Calculated properties

cubic perovskite barium titanium oxide, (001) biaxial strain, ε = -1.6% by PET-MAD-S 1.6 (machine-learned potential) => E_strained − E_unstrained 7.166 meV atom⁻¹, ⟨σ∥⟩ (tension positive) -5.797 GPa
hexagonal germanium oxide, ε_[0001] = -1%, uniaxial by PET-MAD-S 1.6 (machine-learned potential) => E_strained − E_unstrained 0.400 meV atom⁻¹, tension-positive uniaxial stress -0.942 GPa
orthorhombic AuRhGeS4 (Imma, No. 74), (100) biaxial strain, ε = -1.5% by PET-OMat-S (machine-learned potential) => E_strained − E_unstrained 4.448 meV atom⁻¹, ⟨σ∥⟩ (tension positive) -2.442 GPa
hexagonal Sc6RuTe2 (P-62m, No. 189), -2.25% strain along the [1-100] axis, no transverse cell relaxation by GGA-PBEsol => E_strained − E_unstrained 4.485 meV atom⁻¹, tension-positive uniaxial stress -2.956 GPa
WSe2 (P-6m2), -3% biaxial strain in the (0001) plane by r2SCAN+rVV10 => E_strained − E_unstrained 30.07 meV atom⁻¹, ⟨σ∥⟩ (tension positive) -7.880 GPa
WMo2S6, isolated sheet, in-plane εxx = εyy = +3% by Stillinger-Weber (force field) => E_strained − E_unstrained 20.14 meV atom⁻¹, avg. in-plane σ2D (tension > 0) 3.578 N/m
tetragonal CuBS2 (I-42d, No. 122), (100) biaxial strain, ε = +0.8% by r²SCAN => E_strained − E_unstrained 0.991 meV atom⁻¹, ⟨σ∥⟩ (tension positive) 1.493 GPa
In2Ga3As2Sb3 (R3m), -0.8% biaxial strain in the (0001) plane by GAM => E_strained − E_unstrained 1.329 meV atom⁻¹, ⟨σ∥⟩ (tension positive) -0.740 GPa
orthorhombic TaMoAuAl5 (Pmm2, No. 25), (100) biaxial strain, ε = +0.5% by CHGNet 0.3.0 (machine-learned potential) (remark: doubtful: it relaxed to a cell whose proportions differ from the given one's by over 8%) => E_strained − E_unstrained 0.116 meV atom⁻¹, ⟨σ∥⟩ (tension positive) 0.258 GPa
RuFe2ZnC (P4/mmm), +2.4% uniaxial strain along [001] by MACE-MPA-0 (machine-learned potential) => E_strained − E_unstrained 6.750 meV atom⁻¹, tension-positive uniaxial stress 7.559 GPa
orthorhombic V4CdO10 (Amm2, No. 38), ε_[001] = +0.75%, uniaxial by SevenNet-0 (machine-learned potential) => E_strained − E_unstrained 0.110 meV atom⁻¹, tension-positive uniaxial stress 0.302 GPa
tetragonal La2Ir3CuGa4 (P-4m2, No. 115), (110) biaxial strain, ε = -1% by r²SCAN (remark: doubtful) => E_strained − E_unstrained 0.870 meV atom⁻¹
orthorhombic PbGe2Si5 (Pmm2, No. 25), ε_[001] = +1.2%, uniaxial by GGA-PBEsol => E_strained − E_unstrained 0.879 meV atom⁻¹, tension-positive uniaxial stress 1.110 GPa
BaMgCu (P4/nmm), +2% biaxial strain in the (001) plane, other dimensions held by r²SCAN (remark: doubtful) => E_strained − E_unstrained 3.329 meV atom⁻¹
tetragonal chromium(III) nitride (I4/mmm, No. 139), (110) biaxial strain, ε = -1% by PET-OMat-S (machine-learned potential) => E_strained − E_unstrained 2.869 meV atom⁻¹, ⟨σ∥⟩ (tension positive) -5.729 GPa
Sn2Ge3Se2Te3 (Imm2), +1.5% uniaxial strain along [001] by PET-OMat-S (machine-learned potential) => E_strained − E_unstrained 0.528 meV atom⁻¹, tension-positive uniaxial stress 0.360 GPa